trigonal YSr2O3 (space group P-3m1, No. 164), P3m1 order with 33% unlike pairs | SevenNet-l3i5 (machine-learned potential) | volume: 16.4 A^3/atom
orthorhombic Sn2Si4C3Ge3 (space group Pmm2, No. 25) | TPSS | electronic density of states near the Fermi level (within about 0.4 eV): 0.055 states/eV per atom
PbH4 (space group C2/c), at 2 GPa | PBE0 | calculated minimum direct energy gap: 5.521 eV
rhombohedral copper(I) aluminate (space group R3m, No. 160) | PBEsol | unit-cell parameter a: 3.116 angstrom | cell parameter along the c axis: 15.71 angstrom | mass density: 4.620 g/cm³ | average nearest-neighbor distance: 1.824 angstrom [experiment: CuAlO2 (rhombohedral, R-3m): density 5.104 g/cm³ (X-ray)]